HISS predicts that Al4NiRh2(0001) surface (R-3m) (6.7-Å-thick slab) has a DOS within ~0.2 eV of EF of 0.326 states/eV per atom. PBEsol predicts that a slab model of the (101) surface of BMg2Pd2Pt4 (roughly 9 Å in thickness, corresponding to a {111} face of the cubic parent) (remark: doubtful) has a DOS within ~0.2 eV of EF of 0.605 states/eV per atom. HSE06 gives the (110) surface of AuAg3 (Cmcm) (9.9 Å film) a DOS within ~0.2 eV of EF of 0.186 states/eV per atom. AM05 predicts that CoNi4Pt5 (P4/mmm) has a DOS within ~0.2 eV of EF of 1.426 states/eV per atom, a spin polarisation near the Fermi level of -48.48 % and a largest local spin magnetic moment μ_spin of 1.881 μB. LDA predicts that a two-dimensional structure of AgNbS4Ta (P3m1) (2L) has a DOS within ~0.2 eV of EF of 0.406 states/eV per atom. HSE12s predicts that InNbTi2 (Cmcm) has a DOS within ~0.2 eV of EF of 0.794 states/eV per atom. PBEsol predicts that InPt2Sc3(101) surface (P4/mmm) (12.6-Å-thick slab) has a DOS within ~0.2 eV of EF of 0.665 states/eV per atom. SCAN+rVV10 gives the (10-10) surface of Y3PTe2 (P-3m1) (7.1 Å film) a DOS within ~0.2 eV of EF of 0.660 states/eV per atom. r2SCAN gives a (110) film of Zr3NbPd2 (about 10 Å thick ({110} on the underlying cubic axes), with Cu for the outermost Pd) a DOS within ~0.2 eV of EF of 1.256 states/eV per atom. PBEsol gives CoMoTiV(110) surface (P4mm) (10.6-Å-thick slab) a DOS within ~0.2 eV of EF of 1.106 states/eV per atom. r2SCAN gives Ga2In4Sr3 (C2/m) a DOS within ~0.2 eV of EF of 0.345 states/eV per atom. HISS gives Fe2Pd5Pt2(010) surface (C2/m) (5.7-Å-thick slab) (remark: doubtful: the cells may be in different spin or electronic states, so their differences needn't come from the stated change) a DOS within ~0.2 eV of EF of 0.311 states/eV per atom, a spin polarisation near the Fermi level of -25.67 % and a largest local spin magnetic moment μ_spin of 3.616 μB. PBEsol predicts that Y4Pd2Ag (R-3m) has a DOS within ~0.2 eV of EF of 0.771 states/eV per atom, a Hill shear modulus of 21.89 GPa, a VRH Young's modulus of 59.80 GPa, a c11 of 100.0 GPa, a c12 of 68.55 GPa and a c13 of 58.62 GPa. r²SCAN+rVV10 predicts that a two-dimensional structure of S2Se2SnW (Cm) (3L) has a DOS within ~0.2 eV of EF of 0.305 states/eV per atom. PBEsol predicts that the (100) surface of Ti5In2Sb (I4/mmm) (10.4 Å film) has a DOS within ~0.2 eV of EF of 1.016 states/eV per atom. r²SCAN+SOC gives Al2Cu4Y(101) surface (I4/mmm) (7.9-Å-thick slab) (remark: doubtful) a DOS within ~0.2 eV of EF of 0.335 states/eV per atom. LDA predicts that MoPt4Rh4(100) surface (I4/mmm) (16.3-Å-thick slab) has a DOS within ~0.2 eV of EF of 1.209 states/eV per atom. PBEsol predicts that the (010) surface of NbRhNi (Amm2) (3.6 Å film) has a DOS within ~0.2 eV of EF of 0.908 states/eV per atom. HSEsol gives the (0001) surface of Fe3Si (P63/mmc) (6.1 Å film) a DOS within ~0.2 eV of EF of 0.307 states/eV per atom, a spin polarisation near the Fermi level of -10.68 % and a largest local spin magnetic moment μ_spin of 2.936 μB. HSE06+D3(BJ) predicts that a two-dimensional structure of hafnium ditelluride (HfTe2) (R-3m) (3L) has a DOS within ~0.2 eV of EF of 0.096 states/eV per atom. BLYP predicts that Ti2MoAu (P4/mmm) has a DOS within ~0.2 eV of EF of 0.840 states/eV per atom and an average Fermi velocity of 3.400 10⁵ m/s. r2SCAN gives PdPtZn4 (C2/m) a DOS within ~0.2 eV of EF of 0.268 states/eV per atom. optB88-vdW predicts that GeSi5W3(110) surface (I4mm) (4.6-Å-thick slab) has a DOS within ~0.2 eV of EF of 0.756 states/eV per atom. PBEsol predicts that CuNi2Sn4(10-11) surface (R-3m) (3.6-Å-thick slab) has a DOS within ~0.2 eV of EF of 0.715 states/eV per atom. r2SCAN gives Au3Pd2Sn2(010) surface (C2/m) (5.2-Å-thick slab) a DOS within ~0.2 eV of EF of 0.436 states/eV per atom. vdW-DF-cx gives Pd4Te(010) surface (Fdd2) (9.9-Å-thick slab) a DOS within ~0.2 eV of EF of 0.854 states/eV per atom. r²SCAN+SOC gives Al4Ir3Rh (I4/mmm) a DOS within ~0.2 eV of EF of 0.269 states/eV per atom. r2SCAN predicts that the (11-20) surface of TiRhZn (P-3m1) (8.7 Å film) has a DOS within ~0.2 eV of EF of 0.627 states/eV per atom. LDA predicts that NiSnY (P-62m) has a DOS within ~0.2 eV of EF of 0.400 states/eV per atom. r2SCAN predicts that a slab model of the (10-10) surface of Fe3Sn (~9 Å thick) has a DOS within ~0.2 eV of EF of 0.563 states/eV per atom, a spin polarisation near the Fermi level of -32.08 % and a largest local spin magnetic moment μ_spin of 2.782 μB. r²SCAN+SOC gives blue gold (AuIn2) a DOS within ~0.2 eV of EF of 0.326 states/eV per atom and an average Fermi velocity of 11.38 10⁵ m/s. OFR2 predicts that the (110) surface of ScRuNiZn (F-43m) (4.3 Å film) has a DOS within ~0.2 eV of EF of 1.017 states/eV per atom.